RuAl (ruthenium aluminide) [Pm$\bar{3}$m], vacancy-assisted antimony migration, starting from Sb_Ru + V_Ru, lowest-energy pair with Sb moved to the Al site by PBEsol on r²SCAN geometries (remark: not checked against measurements; an upper bound; activation energies built on it missed their lab check) → migration barrier (in all three dimensions) 2.91 eV, top of the highest hop in which the guest moves (above the lowest guest-vacancy pair) 1.87 eV
PtAl$_{2}$ (platinum dialuminide) [Fm$\bar{3}$m], vacancy-assisted zinc migration, substitutional on the Al site, paired with V_Al by RPBE on r²SCAN geometries (remark: not checked against measurements; activation energies built on it missed their lab check) → migration barrier (in all three dimensions) 0.89 eV, top of the highest hop in which the guest moves (above the lowest guest-vacancy pair) 0.56 eV
diffusion of the interstitial F along the coincidence interface of RuAl(110) with Ti-terminated TiN(111), lattices matched 13:21 by surface cells, in-plane rotation 11.3°, TiN lattice strained to fit by 1.7% and -1.2% by GGA-PBEsol (remark: the same calculation in r2SCAN missed its lab check; an idealized interface) → migration barrier (along [001]) 1.51 eV, migration barrier (along [1-10]) 1.86 eV, migration barrier in the easiest direction minus the bulk's 1.40 eV, migration barrier in the easiest direction minus the bulk's, plus the segregation energy -1.75 eV
substitutional W–V_Ni pair diffusion along the Σ3 (112)[1$\bar{1}$0] symmetric tilt grain boundary in CsCl-type NiAl by GGA-PBEsol (remark: not checked against measurements; a path might leave an antisite behind; may depend on the cell's width; a lower path may exist) → migration barrier (along [11-1]) 2.89 eV, migration barrier in the easiest direction minus the bulk's 0.10 eV, migration barrier in the easiest direction minus the bulk's, plus the segregation energy -0.41 eV
V$_{2}$N (divanadium nitride) [P$\bar{3}$1m], vacancy-assisted hafnium migration, on the V sublattice, in a pair with one V vacancy by PBEsol on r²SCAN geometries (remark: not checked against measurements; activation energies built on it missed their lab check) → migration barrier (in all three dimensions) 2.70 eV, top of the highest hop in which the guest moves (above the lowest guest-vacancy pair) 2.04 eV
V$_{2}$AlC (vanadium aluminum carbide) [P6$_{3}$/mmc], vacancy-assisted yttrium migration, substitutional on the Al site, paired with V_Al by RPBE on r²SCAN geometries (remark: not checked against measurements; an upper bound; activation energies built on it missed their lab check) → migration barrier (within the (001) plane) 0.70 eV, top of the highest hop in which the guest moves (above the lowest guest-vacancy pair) 0.20 eV
Ti3SiC2 [P63/mmc], Mn migration by the interstitial mechanism by PBEsol on r²SCAN geometries (remark: not checked against measurements) → migration barrier (within the (001) plane) 0.89 eV, upper bound on the migration barrier (in all three dimensions) 5.60 eV, solution energy at the highest saddle (against bulk Mn) 2.24 eV
ScAl [Pm-3m], Ge migration by the vacancy mechanism, on Al's site, paired with a vacancy of Al by optB86b-vdW on r²SCAN geometries (remark: not checked against measurements; the whole cell distorts, so it may depend on the cell's size; an upper bound; activation energies built on it missed their lab check) → migration barrier (in all three dimensions) 2.53 eV, top of the highest hop in which the guest moves (above the lowest guest-vacancy pair) 2.02 eV
AuAl$_{2}$ (purple gold) [Fm$\bar{3}$m], vacancy-assisted hafnium migration, substitutional on the Al site, paired with V_Al by RPBE on r²SCAN geometries (remark: not checked against measurements; activation energies built on it missed their lab check) → migration barrier (in all three dimensions) 0.78 eV, top of the highest hop in which the guest moves (above the lowest guest-vacancy pair) 0.65 eV
HfC [Fm-3m], Pt migration by the vacancy mechanism, on C's site, paired with a vacancy of C by PBEsol on r²SCAN geometries (remark: not checked against measurements; activation energies built on it missed their lab check) → migration barrier (in all three dimensions) 3.89 eV, top of the highest hop in which the guest moves (above the lowest guest-vacancy pair) 2.06 eV
diffusion of the interstitial C along the Σ11 (113)[1-10] symmetric tilt grain boundary in fluorite CoSi2 by GGA-PBEsol (remark: not checked against measurements) → migration barrier (along [1-10]) 1.15 eV, migration barrier (along [33-2]) 2.28 eV
diffusion of the pair of substitutional Al and a vacancy on Ta sites along the Σ13 (31-40) twin boundary in WC-type TaN by RPBE (remark: not checked against measurements) → migration barrier (along [0001]) 2.52 eV, migration barrier (along [5-720]) 4.64 eV
ZrB$_{2}$ (zirconium diboride) [P6/mmm], Ag$_\text{i}$ diffusion by HSE06 on r²SCAN geometries (remark: not checked against measurements; a lower path may be missing; a hybrid on so coarse a k-mesh is unreliable in a metal) → migration barrier (within the (001) plane) 4.03 eV
Zr [P63/mmc], Bi migration by the vacancy mechanism, on Zr's site, paired with a vacancy of Zr by PBEsol on r²SCAN geometries (remark: not checked against measurements) → migration barrier (within the (001) plane) 0.76 eV, upper bound on the migration barrier (in all three dimensions) 0.92 eV, top of the highest hop in which the guest moves (above the lowest guest-vacancy pair) 0.76 eV, solute-vacancy binding energy (positive if they attract) 0.25 eV
alpha-titanium, diffusion of titanium-site chromium via titanium vacancies, path: the lowest for long-range travel within one plane by GGA-PBEsol → migration barrier 0.51 eV
MoC (molybdenum monocarbide) [P$\bar{6}$m2], vacancy-assisted hafnium migration, substitutional on the Mo site, paired with V_Mo by optB86b-vdW on r²SCAN geometries (remark: not checked against measurements; activation energies built on it missed their lab check) → migration barrier (within the (001) plane) 3.08 eV, upper bound on the migration barrier (in all three dimensions) 3.16 eV, top of the highest hop in which the guest moves (above the lowest guest-vacancy pair) 1.77 eV
adsorbed Si atom on Pd-terminated Pd$_{2}$Si(11$\bar{2}$0) (Fe$_{2}$P type), most stable bulk-truncated termination by RPBE (remark: the same calculation in r2SCAN missed its lab check on pure metals' adatoms; a lower path may exist; no saddle was resolved above the path's highest minimum; the saddle point is unconfirmed; this ideal face wouldn't be stable in equilibrium; the crystal distorts easily, so it may depend on the cell) → migration barrier (along [001]) 0.83 eV, activation energy of diffusion, formation plus migration (along [001], stoichiometric crystal at 300 °C) 1.06 eV, migration barrier counted from the lowest metastable state on its path (along [001]) 0.29 eV, migration barrier (across [001]) 0.96 eV, activation energy of diffusion, formation plus migration (across [001], stoichiometric crystal at 300 °C) 1.18 eV
Mo$_{2}$C (dimolybdenum carbide) [Pbcn], vacancy-assisted hafnium migration, Mo-site substitution plus Mo vacancy, a < c < b cell convention by RPBE on r²SCAN geometries (remark: not checked against measurements; activation energies built on it missed their lab check) → migration barrier (within the (010) plane) 2.61 eV, upper bound on the migration barrier (in all three dimensions) 2.79 eV, top of the highest hop in which the guest moves (above the lowest guest-vacancy pair) 1.80 eV
AlOs [Pm$\bar{3}$m], vacancy-assisted zirconium migration, substitutional on the Al site, paired with V_Al by optB86b-vdW on r²SCAN geometries (remark: not checked against measurements; an upper bound; activation energies built on it missed their lab check) → migration barrier (in all three dimensions) 3.84 eV, top of the highest hop in which the guest moves (above the lowest guest-vacancy pair) 3.84 eV
WSi2 [I4/mmm], Ir migration by the vacancy mechanism, on W's site, paired with a vacancy of W by RPBE on r²SCAN geometries (remark: not checked against measurements; an upper bound; activation energies built on it missed their lab check) → migration barrier (within the (001) plane) 6.22 eV, upper bound on the migration barrier (in all three dimensions) 8.28 eV, top of the highest hop in which the guest moves (above the lowest guest-vacancy pair) 3.87 eV
bixbyite scandium(III) oxide, diffusion of scandium-site yttrium via scandium vacancies, path: the lowest for long-range travel along one line, charge -3 by HSE (remark: not checked against measurements) → migration barrier 2.77 eV
VN (vanadium mononitride) [P$\bar{6}$m2], vacancy-assisted osmium migration, on the V sublattice, in a pair with one V vacancy by RPBE on r²SCAN geometries (remark: not checked against measurements; activation energies built on it missed their lab check) → migration barrier (along [001]) 2.81 eV, upper bound on the migration barrier (in all three dimensions) 3.77 eV, top of the highest hop in which the guest moves (above the lowest guest-vacancy pair) 1.88 eV
Al$_{3}$Ni$_{2}$ [P$\bar{3}$m1], vacancy-assisted chromium migration, substitutional on the Ni site, paired with V_Ni by optB86b-vdW on r²SCAN geometries (remark: not checked against measurements; an upper bound; activation energies built on it missed their lab check) → migration barrier (within the (001) plane) 2.41 eV, upper bound on the migration barrier (in all three dimensions) 2.50 eV, top of the highest hop in which the guest moves (above the lowest guest-vacancy pair) 2.26 eV
TaB2 [P6/mmm], Rh migration by the interstitial mechanism by PBEsol on r²SCAN geometries (remark: not checked against measurements) → migration barrier (within the (001) plane) 4.12 eV, upper bound on the migration barrier (in all three dimensions) 4.23 eV, solution energy at the highest saddle (against bulk Rh) 9.95 eV, energy of the true interstitial above the lowest form, where it takes a host atom's site 3.92 eV, migration barrier as a true interstitial, never resting on a host atom's site 0.22 eV